{"compound": "SiC(100) surface", "space_group": "C2/m", "system": "5.0 Å slab", "experiment": "bulk SiC (4H, P63mc): band gap 3.2 eV (300 K)", "method": "DFT-HSE06", "calculated band-gap energy [eV]": 0.00}